Computed values

HSE06@PBE predicts that ordered Cd0.5Zn0.5Te (P3m1, #156) has a calculated band gap of 1.35 eV.

PET-MAD-S 1.6 (machine-learned potential) predicts that Mo3Mn3Pt2 (P-6m2, #187) (+0.8% strain applied along the [1-100] axis) has an energy relative to the unstrained cell of 0.566 meV/atom and a uniaxial stress, positive in tension of 1.598 GPa.

LDA predicts that Ge5Si (P3m1, #156) has a calculated band gap of 0.00 eV.

PBE predicts that ordered Hf0.5Zr0.5SSe (Cm, #8) (+0.75% strain applied along the [001] axis) (remark: doubtful) has an electron effective mass of 0.49 m_e.

PW91 predicts that PbHgSe2 (R-3m) has a mean Fermi velocity of 4.686 10⁵ m/s.

HSE06@PBE gives Al2AsSb (Cm) a calculated band gap of 1.25 eV.

PBEsol gives ordered Hf0.25Ti0.75N (C2/m, #12) (ε_biax = -2.4% in the (100) plane) a volume of 9.6 Å³/atom.

PBEsol predicts that Ga (Cmce) (+1% biaxial strain in the (100) plane) has a mean Fermi velocity of 7.974 10⁵ m/s.

PBEsol predicts that Pb2TiNbO6 (P4/mmm, #123) has a density of states within about 0.2 eV of the Fermi level of 0.268 states/eV per atom.

PBEsol predicts that Mn3Co2Ni7 (P2/m, #10) (ε_biax = -0.8% in the (001) plane) has a longest distance from Mn to its first shell of neighbours of 2.510 Å and a strain normal to the (001) plane of 0.535 %.

PBEsol predicts that GeSi2 (P-3m1, #164) (-1.2% strain applied along the [1-100] axis) has a mean transverse strain of 0.258 %.

HSE06 gives β-tin nitride (P63/m, #176) a calculated band gap of 1.43 eV. Experimentally, Sn3N4 (γ, spinel, Fd-3m) has a band gap of 1.55 eV.